r²SCAN run on cubic cobalt monosilicide (CoSi) (space group No. 198), freestanding 0.66-nm-thick (100)-oriented thin film, at 300 K, transport along the better-conducting in-plane <100> axis, 12 atomic layers thick, two Co/Si surfaces each cut 0.87 Å above the adjacent Co/Si layer (remark: not checked against measurements; magnetic here, unlike the bulk, perhaps spuriously; functionals differ widely on its moments) finished: ballistic conductance per width (Fermi level shifted by -0.2 eV) = 3.61 G₀/nm, ballistic conductance per width (Fermi level shifted by -0.1 eV) = 3.90 G₀/nm, ballistic conductance per width (Fermi level shifted by +0.1 eV) = 2.85 G₀/nm, ballistic conductance per width (Fermi level shifted by +0.2 eV) = 2.68 G₀/nm
LAK on r2SCAN geometries run on a-Ga-Zn-O (cation ratio Ga:Zn = 2:1), O atom (neighbours Ga at 1.80 Å (which has 4 O), Zn at 1.90 Å (3 O), Zn at 1.93 Å (4 O); 2.47 Å from the defect) at interstitial H (charge -1; as H on metal; nearest metals Zn at 1.6 Å, Zn at 1.7 Å, Zn at 2.4 Å, Zn at 2.8 Å and Ga at 3.5 Å) (remark: such values missed their lab check; a learned potential made the glass; usually not the lowest form at this charge; includes a lasting rearrangement of the glass) finished: quadrupole coupling C_Q of ¹⁷O = 4.18 MHz, field-gradient asymmetry η = 0.54
RPBE run on orthorhombic YNi4Si (space group No. 65), with lattice parameters ordered a < b (remark: not checked against measurements) finished: Fermi surface area summed over both spins = 26.4 Å⁻², mean Fermi velocity = 4.14 ×10⁵ m/s, density of states at the Fermi level = 0.633 states/(eV atom)
optB88-vdW//rev-vdW-DF2 run on Ru(EtCp)2 adsorbed on Al-terminated RuAl(100) (remark: the same calculation in rev-vdW-DF2 missed its lab check on binding energies) finished: harmonic free energy of adsorption at 10 Pa (200 °C) = 0.47 eV, harmonic free energy of adsorption at 10 Pa (300 °C) = 0.74 eV, harmonic free energy of adsorption at 10 Pa (400 °C) = 1.01 eV
rev-vdW-DF2 run on (2×1) phase of H-covered Si(001), band of the bend of SiH bonded to B and two Si (mixed with the rock of BH2 bonded to two Si; the higher in wavenumber of 2 such; one mode per cell) at the reacting site after the step BH3(g) + H* → BH2* + H2(g) (at a surface Si atom), 2.4 nm² per periodic cell (remark: not checked against measurements; the product may have lower forms) finished: infrared intensity (per cell, field normal to the surface) = 0.0 km/mol
r2SCAN-D4//ωB97X-D3(BJ) run on gas-phase EI fragmentation pathway AlH2Br + e⁻ → AlHBr + H⁺ + 2e⁻ (remark: not checked against measurements) finished: thermochemical threshold energy at 0 K = 16.95 eV
HSE06+rVV10 on r2SCAN+rVV10 geometries run on single Pt atom on a pristine 2D InSe sheet, one monolayer thick and freestanding, as adsorbed, periodic sheet model with 64 atoms finished: highest filled level relative to the vacuum (on the atom's side) = -6.28 eV, lowest empty level relative to the vacuum (on the atom's side) = -4.13 eV
HSE06-D3(BJ)//r2SCAN+rVV10 run on α-AlF3(01-12) at its fivefold site, reaction Al* + F* + SiH4(g) → AlH* + SiH3F(g) at a top Al atom (originally bonded to 5 F), 1.92 nm² cell (remark: not checked against measurements; a state may be metastable) finished: reaction energy of the ligand's uptake = 1.10 eV
ωB97M-V//ωB97X-D3(BJ) run on gas-phase dissociation Mo(NtBu)F2 → Mo(NtBu)F + F (remark: not checked against measurements) finished: bond dissociation energy at 0 K = 5.37 eV
PBEsol run on gadolinium-doped HfO2 in the polar Pca2_1 phase, Gd on 12.5% of cation sites with compensating V_O on 3.12% of O sites, (001) film with εxx = εyy = -2% in the film plane, one quasirandom Hf28Gd4O62 supercell, monodomain, index 1 for the long axis, index 3 for the polarization direction relative to fluorite (remark: not checked against measurements) finished: elastic constant C44 = 75 GPa, elastic constant C55 = 72 GPa, elastic constant C66 = 109 GPa
PBE0-D3(BJ)//ωB97X-D3(BJ) run on reaction WOCl4(AsH3)(g) → WOCl4(g) + AsH3(g) (remark: not checked against measurements) finished: bond dissociation energy at 0 K = 0.37 eV
ωB97M-V//ωB97X-D3(BJ) run on gaseous MoH(O)Cl2 finished: ground-state spin multiplicity = 2
r2SCAN with HSE06 band edges run on rhombohedral yttrium oxyfluoride (space group No. 166), arsenic at an interstitial site (remark: a lower state may be missing; the host's gap may be too narrow) finished: transition level above valence band (+1/-1) = 3.72 eV, transition level below conduction band (+1/-1) = 2.92 eV
r²SCAN run on asymmetric 52.2° grain boundary (3 -4 0)/(2 -11 10) (Σ75) in fcc Cu (remark: may depend on the cell's size) finished: radius of the largest interstitial hole, to the nearest nucleus = 2.00 Å
HSE06 on r2SCAN geometries run on amorphous In-Ga-Zn-O (In:Ga:Zn = 4:2:3), O atom (bonded to 3 In and 1 Zn at 2.05 to 2.40 Å), no defects, quench #2 (remark: such values missed their lab check; a learned potential made the glass) finished: quadrupole coupling C_Q of ¹⁷O = 4.84 MHz
dielectric-dependent r2SCAN hybrid on r2SCAN geometries run on SiC (space group P63mc), interstitial Si at the C core of the basal 90° Shockley partial, 4H polytype, Burgers vector 1/3⟨1-100⟩, line along ⟨11-20⟩, glide plane (0001), core structure: glide set, with the double-period reconstruction, one defect per 12.3 Å of line (remark: the same calculation in r2SCAN missed its lab check in Si) finished: binding energy to the dislocation (positive if they attract, Fermi level at mid-gap, charge +1 at the core and +2 in the bulk) = 5.60 eV
HSE06 run on Ga dangling bond (backed by three N) with Ge in place of the Ga near the interface of Al2SiO5 on GaN(0001), 0.8 Å into the GaN from its (0001) gallium-face interface with Al2SiO5 (interface 1) (remark: one site in one model; this method missed its lab check) finished: isotropic Ge-73 hyperfine coupling of the atom with the most spin (charge state +1) = -466.7 MHz
ωB97X-D3(BJ) run on gaseous IrH(chd)⁻, doublet, anion of: (1,3-cyclohexadiene)hydridoiridium finished: Ir-H distance (center to ligand) = 1.680 Å, shortest Ir-C distance (center to ligand) = 2.118 Å, longest Ir-C distance (center to ligand) = 2.160 Å, H-Ir-chd angle = 154 degrees
HSE06-D3(BJ)//r2SCAN+rVV10 run on Si0.5Ge0.5(100)-(2×1) with the dangling bond of each dimer atom saturated by one H, reaction Si-H* + GeH4 → Si-GeH3* + H2, in-plane cell area 1.22 nm² (remark: not checked against measurements; one random arrangement of the alloy; other bonds change too) finished: reaction energy (from the separated reactants to the adsorbed products) = -0.46 eV, reaction energy (from the separated reactants to the separated products) = -0.42 eV, desorption energy of the gaseous product = 0.05 eV
LAK on r2SCAN geometries run on amorphous In-Ga-Zn oxide (In:Ga:Zn = 1:3:2), Zn atom (neighbours O at 1.91, 1.93, 1.93 and 2.04 Å; nearest metal Zn at 2.90 Å; 3.13 Å from the defect) at interstitial H (charge 0; as H on metal; nearest metals Zn at 1.8 Å, Ga at 1.9 Å, Ga at 2.8 Å, Ga at 2.8 Å and Zn at 3.1 Å) (remark: a learned potential made the glass; this form is never the stable one in HSE06) finished: net s spin on the atom (in its PAW sphere) = -0.004 electrons, net p spin on the atom (in its PAW sphere) = -0.004 electrons, net d spin on the atom (in its PAW sphere) = 0.019 electrons
harmonic transition-state theory on rev-vdW-DF2 run on dissociation of adsorbed CH3NH into CH3N* and H* on Al-terminated Al3Ti(110) (remark: this method missed its lab check on barriers) finished: log10 of the forward rate constant in s⁻¹ (200 °C) = 5.9, log10 of the forward rate constant in s⁻¹ (300 °C) = 7.1, log10 of the forward rate constant in s⁻¹ (400 °C) = 8.0, log10 of the backward rate constant in s⁻¹ (300 °C, per site at unit coverages) = 4.9
r2SCAN+rVV10//rev-vdW-DF2 run on reaction Ni(acac)2(g) + 3 H2(g) + 2 SiH4(g) → NiSi2(s) + 5 C2H4(g) + 4 H2O(g), acac: acetylacetonate (remark: this method missed its lab check, putting depositions too far uphill) finished: electronic reaction energy = -0.77 eV, reaction free energy with each gas at 1 bar (200 °C) = -2.72 eV, reaction free energy with each gas at 1 bar (300 °C) = -3.27 eV, reaction free energy with each gas at 1 bar (400 °C) = -3.80 eV
r2SCAN+rVV10 run on anatase-phase TiO2 in which 1 Mg and 2 Sb replace Ti atoms in a cell of 8 formula units, most stable of the configurations tested, unstressed, P2 space group (remark: not checked against measurements) finished: shortest lattice constant = 3.820 Å, middle lattice constant = 3.820 Å, longest lattice constant = 9.747 Å, volume per formula unit = 35.56 Å³, largest displacement from an ideal site = 0.12 Å
r2SCAN with HSE06 band edges + a polaron self-interaction correction run on GaAl7N8 (space group Cm), Be on Al's site, an ordered alloy, on the 4b site with 4 N neighbours at a mean 1.89 Å, in the growth that favours it most, with chemical potentials relative to the elements of -1.33 eV for Be and -2.23 eV for Al (remark: not checked against measurements) finished: formation energy with Fermi level at valence band top (charge 0) = 2.41 eV
HSE06 run on orthorhombic germanium selenide, fluorine at an interstitial site (remark: this charge state isn't settled) finished: distance from the F atom to its nearest neighbour, Ge (charge +1) = 1.75 Å, distance from the F atom to its nearest neighbour, Ge (charge -1) = 1.80 Å
r2SCAN+rVV10 run on BiMe3 adsorbed on hydroxylated α-Al2O3(0001), with 15.3 bridging OH per nm², molecular adsorption, coverage 0.73 nm⁻² finished: shortest nonbonded distance from adsorbate Bi to surface O = 3.24 Å, largest change in Bi-C bond length on adsorption = 0.014 Å
LAK run on O vacancy in an Mo(110)/monoclinic HfO2(010)/Mo(110) stack, site in the monoclinic-phase HfO2 film with 4 Hf bonds, 4.0 Å from the electrode's outermost plane at interface 1, 9.4×10¹³ cm⁻² (remark: one site in one model; not checked against measurements) finished: formation energy at the electrode's Fermi level (against O2 molecules) = 6.62 eV, scavenging energy to move this site's O into the electrode (negative if favourable) (between the electrode's inner atoms) = 6.01 eV, energy to move this site's O to the nearer interface (negative if favourable) = 1.99 eV
LDA on r2SCAN+rVV10 geometries run on short-circuited Mo(110)/Hf0.5Zr0.5O2(001)/Mo(110) capacitor with a polar Pca2_1 film, monodomain ferroelectric 10 cation layers thick, bcc Mo strained to be commensurate with it, ordered cation sublattice, sharp interfaces, zero of polarization at cubic fluorite (remark: the same calculation in HSE06 missed its lab check) finished: electron barrier (interface that the polarization points away from) = 1.34 eV, electron barrier (interface that the polarization points toward) = 1.16 eV, hole barrier (interface that the polarization points away from) = 2.64 eV, hole barrier (interface that the polarization points toward) = 2.83 eV
r2SCAN+SOC + Boltzmann transport with a constant relaxation time run on Ti2GeC MAX phase, at the r2SCAN equilibrium geometry (remark: the same calculation in r2SCAN missed its lab check on Hall coefficients for a constant mean free path; a component's sign depends on the scattering that is assumed) finished: ordinary weak-field Hall coefficient at 295 K (negative if electron-like) (field along a) = -3.91 ×10⁻¹⁰ m³/C, ordinary weak-field Hall coefficient at 295 K (negative if electron-like) (field along c) = -1.09 ×10⁻¹⁰ m³/C, ordinary weak-field Hall coefficient at 295 K (negative if electron-like) (averaged over directions) = -2.97 ×10⁻¹⁰ m³/C
r2SCAN+rVV10 run on a-SiO2 (4.1 OH/nm²), reaction O-H* + Hf(OtBu)4 → O-Hf(OtBu)3* + tBuOH (Hf(OtBu)4 = tetrakis(tert-butoxo)hafnium) at a full inhibitor layer of bis(dimethylamino)dimethylsilane (bound by SiMe2(NMe2)2 + H* → SiC4H12N* + C2H7N; 2.1 per nm²), in-plane cell area 1.45 nm² (remark: one patch of a glass that a learned potential made; the slab has a lower form) finished: Bader charge of the reacting H atom at the transition state = 0.66 e, Bader charge of the reacting Hf atom at the transition state = 2.66 e
harmonic transition-state theory on r2SCAN+rVV10//rev-vdW-DF2 run on the reaction IrF6* → IrF5* + F* on Si-terminated IrSi(011) (axes b < a < c) (remark: the same calculation in rev-vdW-DF2 missed its lab check on barriers; it probably has a faster way to split; the saddle is mainly another motion than the bond's breaking) finished: log10 of the forward rate constant in s⁻¹ (200 °C) = 10.3, log10 of the forward rate constant in s⁻¹ (300 °C) = 10.7, log10 of the forward rate constant in s⁻¹ (400 °C) = 10.9, log10 of the backward rate constant in s⁻¹ (300 °C, per site at unit coverages) = -14.6, log10 of the reaction probability per collision from the gas (300 °C) = 0.0
ωB97M-V//ωB97X-D3(BJ) run on dissociative electron attachment to gas-phase RhOF2 yielding RhF2⁻ + O (remark: not checked against measurements) finished: thermochemical threshold energy at 0 K = 0.28 eV